Relaxed structures from a DFT study of the reaction O-Ni(C5H5)* + NH3 → O-Ni(NH2)* + CpH (co-reactant's ligand exchange; following O-H* + NiCp2 → O-Ni(C5H5)* + CpH; the grafted Ni is bonded to one O of the surface) on α-cristobalite SiO2(101) with 4.9 single silanols per nm²

They can include metastable forms and reference structures, such as a clean host or a free molecule. Learned potentials proposed many of the starting structures, and made any amorphous part.

A slab (C5H23NNiO64Si32), relaxed in r2SCAN+rVV10 with the first 40 atoms held:
126
Lattice="12.8567 0 0 -2.0524 12.6918 0 0 0 25" pbc="T T F"
H 7.08 2.814 6
H 3.353 5.987 6
H -0.375 9.16 6
H 8.755 12.333 6
H 1.73 0.184 6.474
H 10.859 3.357 6.474
H 7.132 6.53 6.474
H 3.405 9.703 6.474
O 5.86 1.102 7.332
O 2.133 4.275 7.332
O 11.262 7.448 7.332
O 7.535 10.621 7.332
Si 6.589 2.542 7.355
Si 2.862 5.715 7.355
Si -0.866 8.888 7.355
Si 8.264 12.061 7.355
Si 2.254 0.294 7.843
O 9.266 0.518 7.774
Si 11.383 3.467 7.843
O 5.539 3.691 7.774
Si 7.656 6.64 7.843
O 1.812 6.864 7.774
Si 3.929 9.813 7.843
O 10.942 10.037 7.774
O 0 2.816 7.898
O 9.129 5.989 7.898
O 5.402 9.162 7.898
O 1.675 12.335 7.898
Si 5.232 0.017 8.345
O 2.383 1.84 8.29
Si 1.505 3.19 8.345
O 11.512 5.013 8.29
Si 10.634 6.363 8.345
O 7.785 8.186 8.29
Si 6.907 9.536 8.345
O 4.058 11.358 8.29
O 7.806 2.577 8.414
O 4.078 5.75 8.414
O 0.351 8.923 8.414
O 9.48 12.096 8.414
Si 5.378 4.89 8.848
Si 9.103 1.718 8.86
O 10.407 2.674 8.863
O 6.677 5.85 8.863
Si 1.651 8.065 8.851
O 2.953 9.02 8.864
Si 10.785 11.239 8.859
O -0.776 12.2 8.862
O 5.222 0.706 9.792
O 1.517 3.837 9.823
O 10.659 7.01 9.82
O 6.889 10.177 9.828
O 5.194 4.289 10.335
O 1.464 7.478 10.347
O 8.915 1.162 10.367
O 10.649 10.675 10.372
Si 4.556 0.507 11.237
O -0.005 2.237 11.248
O 9.135 5.41 11.241
Si 9.953 6.808 11.249
Si 0.814 3.635 11.254
O 5.397 8.633 11.338
Si 6.216 10.036 11.29
O 1.734 11.769 11.264
O 3.516 1.71 11.544
O 8.964 8.049 11.543
O -0.182 4.87 11.556
O 5.249 11.282 11.602
Si 9.345 1.405 11.914
Si 5.635 4.56 11.868
Si 1.905 7.733 11.884
Si 11.079 10.932 11.919
O 5.753 6.144 12.148
O 10.815 0.8 12.203
O 9.482 2.985 12.242
O 7.099 3.967 12.187
O 3.365 7.118 12.195
O 2.028 9.306 12.203
O 5.737 0.607 12.318
O -0.303 10.383 12.276
O -1.715 12.509 12.254
Si 12.363 1.19 12.393
O 1.955 3.653 12.404
Si 8.648 4.356 12.381
O 11.097 6.819 12.397
Si 4.917 7.5 12.389
O 7.412 10.024 12.387
Si 1.272 10.718 12.416
Si 3.298 2.803 12.72
Si -0.426 5.964 12.727
Si 8.729 9.148 12.711
O 4.555 3.819 12.819
O 0.83 6.979 12.834
O 10.002 10.14 12.839
Si 4.939 12.369 12.793
O 8.293 0.663 12.887
O 8.903 5.043 13.842
O -0.234 1.875 13.853
O 5.167 8.02 13.918
O 1.677 11.338 13.867
H 2.651 11.493 13.977
O 2.974 2.057 14.133
O -0.762 5.206 14.132
H 6.084 8.24 14.142
O 8.39 8.372 14.109
O 4.444 11.672 14.128
H 0.678 1.826 14.172
H 9.818 5.012 14.154
H 8.712 7.467 14.197
H 3.434 1.231 14.318
H -0.406 4.318 14.254
H 7.872 11.717 14.652
H 4.106 9.027 15.202
H 2.971 10.134 15.634
C 7.333 11.648 15.585
H 8.488 1.005 15.748
Ni 5.277 11.112 15.715
N 3.875 9.746 15.892
C 8.616 0.023 16.178
H 7.672 9.553 16.235
C 7.22 10.517 16.409
H 3.78 9.301 16.796
C 6 12.249 17.382
C 6.34 10.868 17.486
H 7.429 0.117 18.061
H 6.028 10.203 18.279

A slab (C5H23NNiO64Si32), relaxed in r2SCAN+rVV10 with the first 40 atoms held:
126
Lattice="12.8567 0 0 -2.0524 12.6918 0 0 0 25" pbc="T T F"
H 7.08 2.814 6
H 3.353 5.987 6
H -0.375 9.16 6
H 8.755 12.333 6
H 1.73 0.184 6.474
H 10.859 3.357 6.474
H 7.132 6.53 6.474
H 3.405 9.703 6.474
O 5.86 1.102 7.332
O 2.133 4.275 7.332
O 11.262 7.448 7.332
O 7.535 10.621 7.332
Si 6.589 2.542 7.355
Si 2.862 5.715 7.355
Si -0.866 8.888 7.355
Si 8.264 12.061 7.355
Si 2.254 0.294 7.843
O 9.266 0.518 7.774
Si 11.383 3.467 7.843
O 5.539 3.691 7.774
Si 7.656 6.64 7.843
O 1.812 6.864 7.774
Si 3.929 9.813 7.843
O 10.942 10.037 7.774
O 0 2.816 7.898
O 9.129 5.989 7.898
O 5.402 9.162 7.898
O 1.675 12.335 7.898
Si 5.232 0.017 8.345
O 2.383 1.84 8.29
Si 1.505 3.19 8.345
O 11.512 5.013 8.29
Si 10.634 6.363 8.345
O 7.785 8.186 8.29
Si 6.907 9.536 8.345
O 4.058 11.358 8.29
O 7.806 2.577 8.414
O 4.078 5.75 8.414
O 0.351 8.923 8.414
O 9.48 12.096 8.414
Si 9.102 1.717 8.851
O 10.406 2.672 8.864
Si 5.378 4.894 8.855
O 6.682 5.846 8.865
Si 1.648 8.066 8.852
O 2.955 9.015 8.865
Si 10.783 11.241 8.854
O -0.774 12.199 8.862
O 5.276 0.684 9.802
O 1.544 3.803 9.841
O 10.623 6.984 9.836
O 6.927 10.167 9.827
O 8.889 1.127 10.338
O 5.184 4.35 10.367
O 1.418 7.507 10.35
O 10.628 10.686 10.364
Si 4.61 0.397 11.23
O 0.012 2.177 11.229
O 1.809 11.65 11.187
Si 0.862 3.555 11.278
O 9.196 5.355 11.335
Si 9.99 6.77 11.304
O 5.499 8.501 11.275
Si 6.272 9.929 11.28
O 3.545 1.575 11.542
O -0.113 4.792 11.618
O 5.232 11.121 11.602
O 8.993 7.988 11.656
Si 9.354 1.323 11.874
Si 5.643 4.529 11.909
Si 1.934 7.689 11.874
Si -1.753 10.911 11.898
O 3.403 7.051 12.032
O 10.829 0.702 12.096
O 9.483 2.891 12.247
O 7.109 3.897 12.151
O -0.274 10.326 12.167
O 5.763 0.458 12.349
O 2.076 9.248 12.282
O -1.659 12.481 12.283
Si 12.355 1.129 12.357
O 1.995 3.48 12.44
Si 8.658 4.27 12.414
O 5.747 6.078 12.36
O 11.185 6.78 12.39
Si 4.924 7.469 12.389
O 7.444 9.959 12.393
Si 1.29 10.655 12.365
Si 3.36 2.658 12.73
O 8.311 0.554 12.837
O 4.592 3.701 12.827
Si -0.362 5.912 12.763
Si 8.785 9.138 12.789
O 10.052 10.139 12.843
Si 4.986 12.215 12.784
O 0.907 6.911 12.853
O 12.503 1.832 13.829
O 1.585 11.394 13.794
O 8.799 4.84 13.928
O 5.115 8.113 13.868
H 4.896 9.046 14.005
H 3.201 0.884 14.073
O 3.237 1.85 14.148
H 2.521 11.367 14.075
H 9.683 5.075 14.235
O -0.694 5.18 14.178
O 4.625 11.512 14.164
H 0.497 1.721 14.264
H -0.445 4.252 14.256
O 8.638 8.512 14.275
H 7.89 7.927 14.425
H 6.951 1.963 14.515
H 5.465 1.377 14.816
N 6.397 1.475 15.217
H 7.131 10.369 15.639
Ni 5.229 12.461 15.702
H 10.146 0.173 15.871
H 6.308 2.106 16.006
C 6.749 11.137 16.297
C 7.259 12.449 16.414
C 5.625 10.992 17.187
C 8.445 0.454 17.296
H 5.037 10.097 17.313
H 8.528 1.499 17.562
C 5.411 12.229 17.814
H 4.639 12.465 18.53

A slab (C5H23NNiO64Si32), relaxed in r2SCAN+rVV10 with the first 40 atoms held:
126
Lattice="12.8567 0 0 -2.0524 12.6918 0 0 0 25" pbc="T T F"
H 7.08 2.814 6
H 3.353 5.987 6
H -0.375 9.16 6
H 8.755 12.333 6
H 1.73 0.184 6.474
H 10.859 3.357 6.474
H 7.132 6.53 6.474
H 3.405 9.703 6.474
O 5.86 1.102 7.332
O 2.133 4.275 7.332
O 11.262 7.448 7.332
O 7.535 10.621 7.332
Si 6.589 2.542 7.355
Si 2.862 5.715 7.355
Si -0.866 8.888 7.355
Si 8.264 12.061 7.355
Si 2.254 0.294 7.843
O 9.266 0.518 7.774
Si 11.383 3.467 7.843
O 5.539 3.691 7.774
Si 7.656 6.64 7.843
O 1.812 6.864 7.774
Si 3.929 9.813 7.843
O 10.942 10.037 7.774
O 0 2.816 7.898
O 9.129 5.989 7.898
O 5.402 9.162 7.898
O 1.675 12.335 7.898
Si 5.232 0.017 8.345
O 2.383 1.84 8.29
Si 1.505 3.19 8.345
O 11.512 5.013 8.29
Si 10.634 6.363 8.345
O 7.785 8.186 8.29
Si 6.907 9.536 8.345
O 4.058 11.358 8.29
O 7.806 2.577 8.414
O 4.078 5.75 8.414
O 0.351 8.923 8.414
O 9.48 12.096 8.414
Si 5.38 4.892 8.846
Si 9.104 1.718 8.855
O 10.409 2.674 8.862
O 6.678 5.851 8.864
Si 1.65 8.066 8.857
O 2.953 9.02 8.865
Si 10.777 11.239 8.851
O -0.773 12.19 8.866
O 5.235 0.648 9.821
O 1.546 3.818 9.833
O 10.684 7.017 9.815
O 6.904 10.168 9.831
O 5.207 4.291 10.335
O 8.912 1.161 10.357
O 1.461 7.51 10.365
O 10.55 10.684 10.351
O 0.107 2.133 11.239
O 9.208 5.358 11.202
Si 10.001 6.768 11.246
Si 4.633 0.452 11.298
Si 0.88 3.555 11.273
O 5.422 8.621 11.341
Si 6.251 10.018 11.301
O 1.793 11.727 11.386
O 3.588 1.661 11.592
O -0.148 4.756 11.605
O 8.987 7.977 11.569
O 5.306 11.271 11.629
Si 9.405 1.379 11.885
Si 5.702 4.561 11.851
Si 1.927 7.692 11.907
Si 11.069 10.854 11.875
O -0.312 10.227 12.018
O 10.876 0.738 12.09
O 7.164 3.946 12.137
O 5.813 6.14 12.148
O 3.4 7.075 12.143
O 9.567 2.956 12.231
O 2.028 9.244 12.345
O -1.658 12.411 12.306
O 5.816 0.567 12.37
Si 12.414 1.1 12.366
O 2.019 3.561 12.427
Si 8.716 4.319 12.351
O 11.156 6.761 12.381
Si 4.943 7.48 12.382
O 7.452 9.971 12.393
Si 1.203 10.629 12.42
Si 3.402 2.782 12.74
Si -0.389 5.886 12.741
Si 8.754 9.083 12.731
O 4.638 3.82 12.826
O 0.884 6.877 12.843
O 10.038 10.065 12.843
Si 5.039 12.345 12.849
O 8.381 0.662 12.888
O -0.266 1.807 13.832
O 8.946 5.023 13.808
O 5.132 7.984 13.921
O 1.305 11.178 13.951
H 9.856 4.994 14.137
O 8.431 8.317 14.133
H 1.375 12.13 14.076
O 3.215 2.036 14.187
O -0.748 5.154 14.155
H 8.695 7.39 14.191
H 6.016 8.285 14.174
O 4.675 11.677 14.211
H 0.574 1.653 14.277
H -0.433 4.249 14.263
H 3.937 2.141 14.812
H 8.002 11.398 14.935
H 3.977 9.005 15.192
H 3.016 10.328 15.256
N 3.731 9.812 15.766
Ni 5.316 10.97 15.796
C 7.406 11.319 15.832
H 8.743 0.735 16.092
H 7.523 9.163 16.35
C 6.706 12.411 16.459
H 3.345 9.484 16.642
C 7.142 10.148 16.565
C 6.231 10.507 17.61
C 6.023 11.919 17.588
H 5.81 9.822 18.333
H 5.408 12.485 18.269

A slab (C5H23NNiO64Si32, net moment 2 μB), relaxed in r2SCAN+rVV10 with the first 40 atoms held:
126
Lattice="12.8567 0 0 -2.0524 12.6918 0 0 0 25" pbc="T T F"
H 7.08 2.814 6
H 3.353 5.987 6
H -0.375 9.16 6
H 8.755 12.333 6
H 1.73 0.184 6.474
H 10.859 3.357 6.474
H 7.132 6.53 6.474
H 3.405 9.703 6.474
O 5.86 1.102 7.332
O 2.133 4.275 7.332
O 11.262 7.448 7.332
O 7.535 10.621 7.332
Si 6.589 2.542 7.355
Si 2.862 5.715 7.355
Si -0.866 8.888 7.355
Si 8.264 12.061 7.355
Si 2.254 0.294 7.843
O 9.266 0.518 7.774
Si 11.383 3.467 7.843
O 5.539 3.691 7.774
Si 7.656 6.64 7.843
O 1.812 6.864 7.774
Si 3.929 9.813 7.843
O 10.942 10.037 7.774
O 0 2.816 7.898
O 9.129 5.989 7.898
O 5.402 9.162 7.898
O 1.675 12.335 7.898
Si 5.232 0.017 8.345
O 2.383 1.84 8.29
Si 1.505 3.19 8.345
O 11.512 5.013 8.29
Si 10.634 6.363 8.345
O 7.785 8.186 8.29
Si 6.907 9.536 8.345
O 4.058 11.358 8.29
O 7.806 2.577 8.414
O 4.078 5.75 8.414
O 0.351 8.923 8.414
O 9.48 12.096 8.414
Si 1.643 8.064 8.845
Si 9.104 1.718 8.858
O 10.407 2.673 8.864
Si 5.378 4.896 8.86
O 6.683 5.846 8.863
O 2.953 9.011 8.867
Si 10.784 11.239 8.855
O -0.776 12.2 8.862
O 5.252 0.655 9.823
O 1.53 3.825 9.826
O 10.648 6.997 9.826
O 6.961 10.157 9.83
O 1.365 7.478 10.323
O 8.907 1.153 10.361
O 5.18 4.388 10.384
O 10.64 10.671 10.362
O 0.023 2.175 11.215
O 5.458 8.516 11.231
O 1.742 11.673 11.239
Si 4.591 0.396 11.267
Si 0.837 3.576 11.254
O 9.201 5.334 11.259
Si 9.981 6.756 11.27
Si 6.272 9.924 11.265
O 3.574 1.61 11.599
O -0.173 4.789 11.584
O 8.967 7.965 11.603
O 5.265 11.146 11.553
Si 1.888 7.662 11.838
Si 9.341 1.346 11.911
Si 5.617 4.583 11.935
Si 11.077 10.903 11.907
O 3.359 7.019 11.956
O 10.826 0.76 12.169
O 7.093 3.985 12.179
O 2.039 9.223 12.224
O -0.312 10.312 12.234
O 9.435 2.912 12.306
Si 4.849 7.506 12.345
O -1.69 12.474 12.271
O 5.741 0.394 12.394
Si 12.373 1.151 12.372
O 1.982 3.565 12.397
Si 8.649 4.317 12.404
O 5.703 6.135 12.402
O 11.147 6.776 12.391
O 7.408 9.898 12.419
Si 1.26 10.63 12.391
Si 3.322 2.726 12.744
Si -0.402 5.897 12.744
O 4.567 3.753 12.845
O 0.875 6.888 12.837
Si 8.768 9.082 12.766
O 9.992 10.139 12.824
Si 4.997 12.19 12.782
O 8.308 0.536 12.854
O -0.25 1.863 13.825
O 4.887 8.266 13.79
H 4.822 9.236 13.755
O 8.871 5.014 13.863
O 1.625 11.268 13.851
H 2.586 11.332 14.012
O 4.662 11.354 14.103
H 0.654 1.81 14.165
O 2.989 1.995 14.164
H -0.455 4.236 14.243
H 9.787 5.067 14.169
O -0.742 5.153 14.153
H 8.438 7.437 14.235
O 8.666 8.373 14.219
H 3.378 1.125 14.309
H 8.159 11.904 14.508
C 7.681 11.874 15.476
H 8.736 1.167 15.588
Ni 5.652 11.17 15.734
H 4.529 8.842 15.839
C 8.954 0.214 16.045
H 3.362 9.959 16.021
H 8.159 9.816 16.199
N 4.303 9.715 16.313
C 7.669 10.762 16.372
H 4.279 9.533 17.309
C 6.4 12.44 17.299
C 6.905 11.13 17.509
H 7.824 0.306 17.976
H 6.699 10.501 18.362

A slab (C5H20NiO64Si32, net moment 2 μB), relaxed in r2SCAN+rVV10 with the first 40 atoms held:
122
Lattice="12.8567 0 0 -2.0524 12.6918 0 0 0 25" pbc="T T F"
H 7.08 2.814 6
H 3.353 5.987 6
H -0.375 9.16 6
H 8.755 12.333 6
H 1.73 0.184 6.474
H 10.859 3.357 6.474
H 7.132 6.53 6.474
H 3.405 9.703 6.474
O 5.86 1.102 7.332
O 2.133 4.275 7.332
O 11.262 7.448 7.332
O 7.535 10.621 7.332
Si 6.589 2.542 7.355
Si 2.862 5.715 7.355
Si -0.866 8.888 7.355
Si 8.264 12.061 7.355
Si 2.254 0.294 7.843
O 9.266 0.518 7.774
Si 11.383 3.467 7.843
O 5.539 3.691 7.774
Si 7.656 6.64 7.843
O 1.812 6.864 7.774
Si 3.929 9.813 7.843
O 10.942 10.037 7.774
O 0 2.816 7.898
O 9.129 5.989 7.898
O 5.402 9.162 7.898
O 1.675 12.335 7.898
Si 5.232 0.017 8.345
O 2.383 1.84 8.29
Si 1.505 3.19 8.345
O 11.512 5.013 8.29
Si 10.634 6.363 8.345
O 7.785 8.186 8.29
Si 6.907 9.536 8.345
O 4.058 11.358 8.29
O 7.806 2.577 8.414
O 4.078 5.75 8.414
O 0.351 8.923 8.414
O 9.48 12.096 8.414
Si 9.107 1.721 8.85
O 10.408 2.678 8.862
Si 5.378 4.891 8.852
O 6.679 5.848 8.863
Si 1.65 8.064 8.853
O 2.952 9.019 8.864
Si 10.78 11.238 8.853
O -0.776 12.195 8.864
O 5.251 0.66 9.822
O 1.518 3.829 9.826
O 10.665 7.015 9.817
O 6.895 10.165 9.834
O 5.192 4.299 10.343
O 1.451 7.486 10.349
O 8.935 1.154 10.351
O 10.593 10.669 10.355
O 9.148 5.394 11.216
Si 9.963 6.792 11.244
O 1.709 11.714 11.236
Si 4.565 0.431 11.259
O 0.034 2.2 11.261
Si 0.837 3.608 11.266
O 5.418 8.579 11.323
Si 6.224 9.984 11.292
O 3.549 1.653 11.567
O -0.17 4.829 11.586
O 8.963 8.019 11.553
O 5.253 11.228 11.616
Si 9.376 1.409 11.887
Si 5.647 4.542 11.879
Si 1.914 7.711 11.886
Si 11.053 10.894 11.892
O 10.834 0.784 12.194
O 9.521 2.985 12.222
O 7.12 3.943 12.161
O 5.76 6.115 12.205
O 3.372 7.082 12.15
O 2.037 9.281 12.235
O -0.336 10.291 12.166
O -1.7 12.463 12.258
O 5.699 0.452 12.405
Si 12.388 1.152 12.397
O 1.992 3.622 12.399
Si 8.664 4.345 12.361
O 11.106 6.794 12.39
Si 4.914 7.479 12.408
O 7.409 9.983 12.402
Si 1.219 10.663 12.375
Si 3.323 2.759 12.729
Si -0.418 5.944 12.736
Si 8.728 9.111 12.725
O 8.292 0.691 12.833
O 4.588 3.764 12.827
O 0.841 6.951 12.835
O 9.991 10.12 12.84
Si 5 12.328 12.795
O 8.915 5.036 13.82
O 1.47 11.333 13.84
O -0.22 1.812 13.869
O 5.099 8.043 13.916
O 2.981 2.017 14.141
H 9.832 5.013 14.13
O -0.775 5.211 14.149
O 8.425 8.348 14.134
H 0.697 1.789 14.178
H 8.704 7.426 14.202
H 6.001 8.237 14.198
H 2.377 11.27 14.172
O 4.778 11.639 14.219
H 3.376 1.15 14.288
H -0.367 4.357 14.322
H 8.794 11.311 14.834
Ni 6.006 11.479 15.512
H 9.895 0.991 15.639
C 8.128 11.472 15.668
C 9.682 0.039 16.1
H 7.734 9.404 16.399
C 7.562 10.464 16.498
C 6.756 12.504 17.2
C 6.714 11.102 17.445
H 8.246 0.566 17.729
H 6.121 10.608 18.199

A slab (H17NNiO64Si32, net moment 2 μB), relaxed in r2SCAN+rVV10 with the first 40 atoms held:
115
Lattice="12.8567 0 0 -2.0524 12.6918 0 0 0 25" pbc="T T F"
H 7.08 2.814 6
H 3.353 5.987 6
H -0.375 9.16 6
H 8.755 12.333 6
H 1.73 0.184 6.474
H 10.859 3.357 6.474
H 7.132 6.53 6.474
H 3.405 9.703 6.474
O 5.86 1.102 7.332
O 2.133 4.275 7.332
O 11.262 7.448 7.332
O 7.535 10.621 7.332
Si 6.589 2.542 7.355
Si 2.862 5.715 7.355
Si -0.866 8.888 7.355
Si 8.264 12.061 7.355
Si 2.254 0.294 7.843
O 9.266 0.518 7.774
Si 11.383 3.467 7.843
O 5.539 3.691 7.774
Si 7.656 6.64 7.843
O 1.812 6.864 7.774
Si 3.929 9.813 7.843
O 10.942 10.037 7.774
O 0 2.816 7.898
O 9.129 5.989 7.898
O 5.402 9.162 7.898
O 1.675 12.335 7.898
Si 5.232 0.017 8.345
O 2.383 1.84 8.29
Si 1.505 3.19 8.345
O 11.512 5.013 8.29
Si 10.634 6.363 8.345
O 7.785 8.186 8.29
Si 6.907 9.536 8.345
O 4.058 11.358 8.29
O 7.806 2.577 8.414
O 4.078 5.75 8.414
O 0.351 8.923 8.414
O 9.48 12.096 8.414
Si 9.109 1.723 8.849
Si 1.64 8.061 8.846
Si 10.784 11.241 8.846
O 10.407 2.682 8.859
Si 5.377 4.892 8.856
O 6.677 5.851 8.863
O 2.955 9.006 8.868
O -0.774 12.197 8.863
O 5.276 0.616 9.85
O 1.54 3.85 9.813
O 10.615 7.04 9.817
O 6.955 10.072 9.867
O 8.957 1.151 10.344
O 1.329 7.475 10.314
O 10.614 10.67 10.35
O 5.199 4.313 10.353
O 0.068 2.188 11.198
Si 0.869 3.594 11.249
O 9.153 5.418 11.25
Si 4.644 0.366 11.317
Si 9.978 6.804 11.275
Si 6.224 9.985 11.294
O 1.78 11.653 11.275
O 5.438 8.6 11.51
O 5.325 11.295 11.469
O 3.632 1.589 11.64
O -0.157 4.791 11.591
O 8.974 8.023 11.686
O 3.368 6.957 11.827
Si 1.907 7.631 11.814
Si 9.42 1.415 11.873
Si 5.667 4.541 11.889
Si -1.732 10.925 11.865
O 7.141 3.934 12.142
O -0.294 10.264 12.14
O 10.884 0.782 12.152
O 9.562 2.995 12.194
O 2.074 9.188 12.207
O -1.616 12.49 12.219
O 5.773 6.112 12.251
Si 12.435 1.161 12.356
O 2.031 3.579 12.371
Si 8.682 4.335 12.372
O 11.161 6.8 12.374
Si 4.805 7.4 12.422
Si 1.274 10.578 12.382
O 5.758 0.339 12.492
O 7.404 10.053 12.468
Si 3.363 2.739 12.748
Si -0.393 5.909 12.74
O 8.341 0.702 12.818
O 4.618 3.753 12.837
O 0.898 6.877 12.833
Si 8.79 9.202 12.759
O 10.03 10.208 12.827
Si 5.117 12.26 12.791
O -0.169 1.846 13.814
O 8.904 4.996 13.844
O 4.554 7.792 13.95
O 1.506 11.18 13.875
H 0.742 1.81 14.138
O -0.775 5.185 14.148
O 5.155 11.374 14.102
O 2.987 2.059 14.182
H 9.815 4.993 14.17
H 2.4 11.085 14.226
H -0.411 4.308 14.308
O 8.464 8.682 14.278
H 3.469 1.268 14.439
H 8.409 7.736 14.451
Ni 6.534 10.107 14.452
H 5.155 8.211 14.609
N 5.969 9.224 15.917
H 5.103 9.469 16.38
H 6.531 8.644 16.525

A slab (H17NNiO64Si32), relaxed in r2SCAN+rVV10 with the first 40 atoms held:
115
Lattice="12.8567 0 0 -2.0524 12.6918 0 0 0 25" pbc="T T F"
H 7.08 2.814 6
H 3.353 5.987 6
H -0.375 9.16 6
H 8.755 12.333 6
H 1.73 0.184 6.474
H 10.859 3.357 6.474
H 7.132 6.53 6.474
H 3.405 9.703 6.474
O 5.86 1.102 7.332
O 2.133 4.275 7.332
O 11.262 7.448 7.332
O 7.535 10.621 7.332
Si 6.589 2.542 7.355
Si 2.862 5.715 7.355
Si -0.866 8.888 7.355
Si 8.264 12.061 7.355
Si 2.254 0.294 7.843
O 9.266 0.518 7.774
Si 11.383 3.467 7.843
O 5.539 3.691 7.774
Si 7.656 6.64 7.843
O 1.812 6.864 7.774
Si 3.929 9.813 7.843
O 10.942 10.037 7.774
O 0 2.816 7.898
O 9.129 5.989 7.898
O 5.402 9.162 7.898
O 1.675 12.335 7.898
Si 5.232 0.017 8.345
O 2.383 1.84 8.29
Si 1.505 3.19 8.345
O 11.512 5.013 8.29
Si 10.634 6.363 8.345
O 7.785 8.186 8.29
Si 6.907 9.536 8.345
O 4.058 11.358 8.29
O 7.806 2.577 8.414
O 4.078 5.75 8.414
O 0.351 8.923 8.414
O 9.48 12.096 8.414
Si 9.109 1.723 8.849
Si 1.643 8.062 8.847
Si 10.782 11.24 8.849
O 10.406 2.683 8.858
Si 5.377 4.892 8.857
O 6.678 5.851 8.862
O 2.956 9.009 8.868
O -0.774 12.194 8.865
O 1.541 3.851 9.812
O 10.597 7.048 9.818
O 6.951 10.087 9.849
O 5.286 0.614 9.854
O 8.965 1.147 10.343
O 1.354 7.479 10.321
O 5.203 4.317 10.355
O 10.602 10.671 10.356
O 0.083 2.189 11.208
Si 4.663 0.37 11.328
Si 0.88 3.597 11.255
O 9.166 5.429 11.276
Si 9.987 6.815 11.29
Si 6.227 10.022 11.275
O 1.791 11.663 11.284
O 5.307 11.319 11.426
O -0.144 4.796 11.601
O 5.499 8.625 11.572
O 3.661 1.6 11.652
O 8.977 8.027 11.737
O 3.415 6.99 11.835
Si 1.946 7.64 11.818
Si 9.433 1.413 11.87
Si 5.682 4.554 11.889
Si -1.712 10.922 11.863
O 10.898 0.78 12.15
O 7.152 3.931 12.133
O -0.274 10.256 12.108
O 9.573 2.993 12.185
O 5.804 6.122 12.244
O 2.1 9.199 12.213
O -1.603 12.485 12.22
Si 12.448 1.158 12.362
O 2.047 3.585 12.37
Si 8.69 4.33 12.38
O 11.191 6.823 12.366
O 7.477 10.204 12.361
Si 1.286 10.58 12.38
O 5.769 0.328 12.517
Si 4.846 7.416 12.472
Si -0.368 5.926 12.739
Si 8.783 9.271 12.726
O 8.353 0.698 12.815
Si 3.382 2.753 12.755
O 4.632 3.772 12.843
O 0.933 6.88 12.831
Si 5.137 12.251 12.775
O 10.081 10.187 12.857
O -0.156 1.831 13.823
O 8.902 4.965 13.863
O 1.486 11.176 13.88
O 4.623 7.749 14.004
H 0.757 1.802 14.144
O 5.214 11.311 14.056
O 3.002 2.076 14.189
H 9.812 4.979 14.189
O -0.761 5.22 14.153
O 8.238 8.847 14.241
Ni 6.602 10.079 14.238
H -0.367 4.363 14.346
H 2.354 11.027 14.271
H 3.494 1.294 14.455
H 8.148 7.92 14.493
H 5.111 8.299 14.699
N 5.845 9.376 15.729
H 5.166 10.029 16.109
H 6.519 9.183 16.465

A slab (H17NNiO64Si32, net moment 2 μB), relaxed in r2SCAN+rVV10 with the first 40 atoms held:
115
Lattice="12.8567 0 0 -2.0524 12.6918 0 0 0 25" pbc="T T F"
H 7.08 2.814 6
H 3.353 5.987 6
H -0.375 9.16 6
H 8.755 12.333 6
H 1.73 0.184 6.474
H 10.859 3.357 6.474
H 7.132 6.53 6.474
H 3.405 9.703 6.474
O 5.86 1.102 7.332
O 2.133 4.275 7.332
O 11.262 7.448 7.332
O 7.535 10.621 7.332
Si 6.589 2.542 7.355
Si 2.862 5.715 7.355
Si -0.866 8.888 7.355
Si 8.264 12.061 7.355
Si 2.254 0.294 7.843
O 9.266 0.518 7.774
Si 11.383 3.467 7.843
O 5.539 3.691 7.774
Si 7.656 6.64 7.843
O 1.812 6.864 7.774
Si 3.929 9.813 7.843
O 10.942 10.037 7.774
O 0 2.816 7.898
O 9.129 5.989 7.898
O 5.402 9.162 7.898
O 1.675 12.335 7.898
Si 5.232 0.017 8.345
O 2.383 1.84 8.29
Si 1.505 3.19 8.345
O 11.512 5.013 8.29
Si 10.634 6.363 8.345
O 7.785 8.186 8.29
Si 6.907 9.536 8.345
O 4.058 11.358 8.29
O 7.806 2.577 8.414
O 4.078 5.75 8.414
O 0.351 8.923 8.414
O 9.48 12.096 8.414
Si 9.109 1.723 8.849
Si 1.64 8.061 8.846
Si 10.784 11.241 8.846
O 10.407 2.682 8.859
Si 5.377 4.891 8.856
O 6.677 5.851 8.863
O 2.955 9.006 8.868
O -0.774 12.197 8.863
O 5.278 0.617 9.85
O 1.541 3.85 9.813
O 10.612 7.04 9.818
O 6.955 10.073 9.866
O 8.958 1.15 10.343
O 1.328 7.475 10.313
O 10.614 10.669 10.349
O 5.201 4.312 10.353
O 0.071 2.187 11.199
Si 4.647 0.365 11.318
Si 0.871 3.593 11.25
O 9.156 5.418 11.255
Si 9.98 6.804 11.278
Si 6.225 9.988 11.294
O 1.784 11.652 11.275
O 5.444 8.602 11.517
O 5.324 11.296 11.468
O 3.635 1.588 11.641
O -0.155 4.79 11.593
O 8.976 8.021 11.696
O 3.373 6.957 11.818
Si 1.912 7.63 11.812
Si 9.423 1.414 11.872
Si 5.67 4.541 11.889
Si -1.727 10.924 11.863
O 7.144 3.933 12.142
O -0.289 10.262 12.136
O 10.887 0.779 12.15
O 9.565 2.993 12.191
O 5.776 6.111 12.25
O 2.079 9.187 12.205
O -1.612 12.489 12.217
Si 12.438 1.159 12.355
O 2.034 3.578 12.371
Si 8.685 4.333 12.374
O 11.167 6.802 12.374
Si 4.806 7.399 12.423
Si 1.278 10.576 12.38
O 5.76 0.339 12.494
O 7.41 10.063 12.461
Si 3.366 2.738 12.749
Si -0.388 5.91 12.74
O 8.344 0.702 12.818
O 4.621 3.753 12.837
O 0.905 6.875 12.833
Si 8.791 9.209 12.759
O 10.038 10.206 12.828
Si 5.12 12.259 12.792
O -0.167 1.842 13.814
O 8.907 4.988 13.848
O 4.549 7.784 13.95
O 1.508 11.177 13.875
H 0.745 1.806 14.138
O -0.771 5.189 14.149
O 5.161 11.371 14.101
O 2.99 2.06 14.183
H 9.819 4.985 14.172
H 2.401 11.081 14.227
H -0.401 4.315 14.315
O 8.444 8.708 14.282
H 3.475 1.271 14.442
H 8.415 7.766 14.481
Ni 6.54 10.099 14.451
H 5.14 8.223 14.609
N 5.946 9.208 15.901
H 5.085 9.469 16.364
H 6.481 8.589 16.496
